{"compound": "rhombohedral AlAu4MgZn2", "space_group": "R-3m", "system": "(10-10) surface, 6.5 Å thick film", "method": "HSE06 hybrid DFT", "calculated energy gap [eV]": 0.0}
{"compound": "Na3Sr2CaSb2Bi", "space_group": "Amm2", "system": "(010) surface, 20.9 Å film", "method": "HISS", "remark": "doubtful: it includes the strain energy of another functional's geometry", "γ_surf [J/m²]": 0.7}
{"compound": "orthorhombic Ca2MnN4W", "space_group": "Pmn21", "method": "PBEsol+DMFT", "largest long-lived d-shell local moment in the paramagnetic state [Bohr magnetons]": 4.703, "largest instantaneous d-shell moment m_inst [Bohr magnetons]": 4.736}
{"compound": "In3GeO6", "space_group": "Cmc21", "system": "neutral Ge-on-In antisite (5-fold site), 40-atom cell", "method": "LAK", "density of states within about 0.4 eV of the Fermi energy [states/eV per atom]": 0.081}
{"compound": "trigonal Ca3LaZn8", "space_group": "P3", "system": "V(Ca)^{0} (next to 1 Ca, 3 La and 12 Zn), 36-atom supercell, referenced to the pure elements", "method": "HSE06 hybrid DFT", "remark": "doubtful: it includes the strain energy of another functional's geometry", "formation energy E_f [eV]": 0.9}
{"compound": "trigonal C3NbTaV", "space_group": "P3m1", "method": "r2SCAN+SOC", "density of states within about 0.4 eV of the Fermi energy [states/eV per atom]": 0.402}
{"compound": "tetragonal AgGa2NaSe4", "space_group": "I-4", "method": "WC", "electron band mass [m_e]": 0.11}
{"compound": "Rh3Co4Ti", "space_group": "Pmm2", "method": "MS0", "magnetic moment per atom [μB per atom]": 0.6}
{"compound": "NaGdSe2", "space_group": "R-3m", "system": "(11-20) surface, 6.2 Å film", "method": "r2SCAN meta-GGA", "ionization energy [eV]": 4.5}
{"compound": "orthorhombic HfO8SiSn2", "space_group": "Immm", "method": "LAK", "hole effective mass mh* harmonically averaged over directions [m_e]": 1.661}
{"compound": "BaCa2Br6", "space_group": "P-31m", "system": "(11-20) surface, 3.7 Å film", "method": "vdW-DF2", "CBM depth below vacuum [eV]": 3.4}
{"compound": "rhombohedral ordered Hf0.5Ti0.5Ni", "space_group": "R-3m", "system": "(11-20) surface, 4.1 Å thick film", "method": "GGA-PBEsol", "γ_surf [J/m²]": 2.0}
{"compound": "IrPdCuGa", "space_group": "F-43m", "system": "(110) surface, 6.3 Å film", "method": "r2SCAN+SOC", "work function φ [eV]": 5.0}
{"compound": "monoclinic O4WZn", "space_group": "P21/c", "system": "(010) surface, 4.7 Å thick film", "method": "GAM", "CBM depth below vacuum [eV]": 3.9}
{"compound": "monoclinic ordered Mg0.5Cd0.5S", "space_group": "Cm", "system": "(010) surface, 6.1 Å thick film", "method": "GGA-PBEsol", "ionization energy [eV]": 6.1}
{"compound": "Mn2CoGe", "space_group": "F-43m", "system": "Hf substituting for Co, 1 in 8", "method": "r2SCAN+rVV10", "largest local spin magnetic moment μ_spin [Bohr magnetons]": 3.729}
{"compound": "rhombohedral Au2SbSn", "space_group": "R-3m", "system": "(11-20) surface, 8.1 Å thick film", "method": "SCAN+rVV10", "remark": "doubtful: it includes the strain energy of another functional's geometry", "γ_surf [J/m²]": 0.9}
{"compound": "double perovskite Ba2CaO6Te", "method": "MS0", "calculated minimum direct energy gap [eV]": 4.271}
{"compound": "monoclinic Ir2Sc4Zn", "space_group": "C2/m", "method": "r2SCAN meta-GGA", "density of states within about 0.4 eV of the Fermi energy [states/eV per atom]": 0.640}
{"compound": "VPt3S3Se5", "space_group": "Cm", "system": "sheet, 2 layers", "method": "GAM", "remark": "doubtful", "CBM depth below vacuum [eV]": 5.1}
{"compound": "rhombohedral CuPd3Se6", "space_group": "R3", "method": "GGA-PBEsol", "density of states within about 0.4 eV of the Fermi energy [states/eV per atom]": 0.432}
{"compound": "orthorhombic Br2Cl2Cs2Pt", "space_group": "Pmm2", "system": "O(Br), 1 out of 8", "method": "GGA-PBEsol", "total magnetization of the cell [Bohr magnetons]": 1, "largest local spin magnetic moment μ_spin [Bohr magnetons]": 0.478}
{"compound": "monoclinic Ag2Cr2S6Sb", "space_group": "C2/m", "system": "(010) surface, 5.4 Å thick film", "method": "TM", "largest local spin magnetic moment μ_spin [Bohr magnetons]": 2.725}
{"compound": "orthorhombic Ga2Ni2Sr", "space_group": "Fddd", "method": "GGA-PBEsol", "cell volume per atom [Å³ per atom]": 18}